Calculated properties

Crystal & Case & Functional & Remark & E_rxn to fully separated products [eV] & ΔE_r to the adsorbed product state, prior to desorption [eV] & Desorption energy E_des (gaseous product) [eV] \\
\hline
amorphous SiO2 with 4.1 OH per nm² & reaction O-H* + O-GeI3* → (O)2GeI2* + HI (later ligand exchange; following O-H* + GeI4 → O-GeI3* + HI; the grafted Ge is bonded to one O of the surface), 1.45 nm² cell & HSE06-D3(BJ)//r2SCAN+rVV10 & not checked against measurements; one patch of a glass that a learned potential made & 1.27 & 0.81 & 0.46 \\